r2SCAN+rVV10 gives the Be(0001)/BP(110) interface an interfacial separation of 1.74 Å. r2SCAN+rVV10 gives the Cr(110)/MgO(110) interface an interfacial separation of 1.99 Å. r2SCAN+rVV10 gives the Pb(111)/GaN(10−10) interface an interfacial separation of 2.40 Å. r2SCAN+rVV10 predicts that Re(0001) on ZrO2(210) (polar orthorhombic hafnia structure) has an interfacial separation of 2.01 Å. r2SCAN+rVV10 predicts that the Cr(110)/O-terminated PtCoO2(0001) interface has an interfacial separation of 1.73 Å. r2SCAN+rVV10 predicts that Ru(0001) on Zr-ended CaZrO3(010) (orthorhombic perovskite structure) has an interfacial separation of 1.80 Å. r2SCAN+rVV10 predicts that the CuAu(101)/VC(110) interface has an interfacial separation of 1.99 Å. r2SCAN+rVV10 gives the Ir(001)/corundum-structured Al2O3(0001) interface an interfacial separation of 1.96 Å. r2SCAN+rVV10 predicts that Bi(0001) on Sc2Si2O7(111) (thortveitite structure) has an interfacial separation of 2.66 Å. r2SCAN+rVV10 gives the Ba(110)/graphite-structured C(0001) interface an interfacial separation of 2.66 Å. r2SCAN+rVV10 gives the Cu(111)/Si-terminated La2SiO5(010) interface an interfacial separation of 1.73 Å. r2SCAN+rVV10 predicts that the Pd(111)/IrSi(011) interface has an interfacial separation of 1.71 Å. r2SCAN+rVV10 gives the Os(0001)/Sr2TiO4(001) interface (remark: the interface didn't stay intact) an interfacial separation of 2.48 Å. r2SCAN+rVV10 gives the Cr(110)/MgF2(110) interface an interfacial separation of 1.87 Å. r2SCAN+rVV10 predicts that the Ag(001)/Si2N2O(110) interface has an interfacial separation of 1.96 Å. r2SCAN+rVV10 predicts that the Os(0001)/WSi2(101) interface has an interfacial separation of 1.83 Å. r2SCAN+rVV10 gives the W(110)/BaWO4(001) interface an interfacial separation of 1.43 Å. r2SCAN+rVV10 gives the CoAl(110)/Sr-terminated SrHfO3(101) interface an interfacial separation of 2.38 Å. r2SCAN+rVV10 predicts that Al(001) on RuO2(110) (rutile structure) has an interfacial separation of 0.73 Å. r2SCAN+rVV10 gives Au(001) on ZnO(11−20) (wurtzite structure) an interfacial separation of 2.04 Å. r2SCAN+rVV10 predicts that the Cu(111)/AlF3(01−12) interface has an interfacial separation of 2.16 Å. r2SCAN+rVV10 gives the Al3Sc(111)/AlF3(11−20) interface an interfacial separation of 2.05 Å. r2SCAN+rVV10 gives the Bi(0001)/BP(110) interface an interfacial separation of 1.83 Å. r2SCAN+rVV10 gives In(101) on KTaO3(110) (cubic perovskite structure) an interfacial separation of 2.41 Å.